Calculated properties

Mg₃BiSb₅ (I2₁2₁2₁, #24); AMSET without the carriers' screening of phonons (r2SCAN's bands fitted to HSE06's, with spin-orbit coupling); fraction of electron scattering due to polar phonons in the pure crystal at 900 K: 80 %; thermoelectric power factor (PF) anisotropy ratio, best/worst axis, with electron doping optimised for the best axis (AMSET, T = 900 K): 2.1; maximum n-type power factor along the best axis at 900 K (AMSET): 62.7 μW/(cm K²); electrical conductivity at an electron concentration of 10¹⁹ cm⁻³ and 900 K (AMSET): 77 S/cm; AMSET carrier mobility at an n-type doping level of 10¹⁹ cm⁻³ and T = 900 K: 48 cm²/Vs
Hf4InSnC2 (P-6m2); r2SCAN meta-GGA; magnetization M: 0.0 μB/atom
RhAl₃ (P6₃/mmc, #194); r2SCAN meta-GGA; 300 K resistivity of 8-nm-wide square nanowires from r2SCAN, corrected for spin-orbit interaction where applicable: 51.8 micro-ohm cm; r2SCAN Drude scattering time τ of electrons at 300 K, including any SOC correction: 18.6 fs; phonon-limited resistivity at 77 K from the Ziman formula (r2SCAN, including any spin-orbit correction): 2.14 micro-ohm cm; ħω_p (r²SCAN): 4.17 eV; r2SCAN phonon-limited temperature coefficient of resistivity α at 300 K with any correction for spin-orbit coupling: 0.376 % per K; maximum-to-minimum directional resistivity ratio from r2SCAN with any spin-orbit coupling correction: 1.27
ZnAs (Pbca, #61); r2SCAN meta-GGA; incompressibility: 73 GPa
La5Ir3 (I-4); r2SCAN meta-GGA; shear modulus G: 16 GPa; modulus of elasticity in tension: 44 GPa
Li₂GeSe₃ (Cc, #9); ensemble Monte Carlo (on r2SCAN's valleys corrected by HSE06) (remark: still rising where the simulation ends); maximum electron drift velocity: 0.44 10⁷ cm/s
ScSbSe₃ (P6₃/m, #176); HSE06 hybrid DFT; calculated minimum direct energy gap: 1.71 eV
TlCu3O2 (C2/m); r2SCAN+U; magnetization M: 0.0 μB/atom
BeGaBO4 (I212121); r2SCAN meta-GGA; V/N: 8 Å^3/atom
CuBeGaSe3 (Cm); phonons at Γ and the response to a field (r2SCAN); static dielectric constant εs (AMSET input): 10.0; polar phonon effective energy ħω_eff: 37 meV
Cu₃TaTe₂Se₂ (F-43m, #216), temperature: 300; Boltzmann equation in PET-MAD, on a structure that the potential relaxed and DFT didn't; isotropic average of the lattice thermal conductivity κl at 300 K from MLP-based BTE calculations: 4.54 W/m·K; phonon thermal conductivity in the direction of highest conductivity at 300 K from Boltzmann transport calculations with an ML potential: 4.54 W/m·K; lattice contribution to the thermal conductivity at 300 K, minimized over direction (Boltzmann equation, ML interatomic potential): 4.54 W/m·K; max-to-min anisotropy ratio of the phonon thermal conductivity at 300 K from BTE calculations with a machine-learned force field: 1.00; orientation-averaged phonon thermal conductivity at 300 K excluding phonon-isotope scattering (BTE with MLIP force constants): 4.59 W/m·K; mean relative phonon linewidth at 300 K (BTE, machine-learning potential): 1.91 %
LaFeF6 (R-3); r2SCAN+U; V/N: 12 Å^3/atom
(C₂H₆)(CH₄)(HCl)₂(PCl₂F) (P1, #1), (1 0 -1)-oriented surface; r2SCAN+rVV10; surface energy: 0.1 J m⁻²
ZrNb₆ (R-3, #148), (12-32)-oriented surface; r2SCAN meta-GGA; surface energy: 2.3 J m⁻²
ReAl2 (I4/mmm), (001) surface; r2SCAN meta-GGA; surface energy: 1.4 J m⁻²
YTcRu (Cmcm, #63), (1 1 0)-oriented surface; r2SCAN meta-GGA; electron work function: 3.0 eV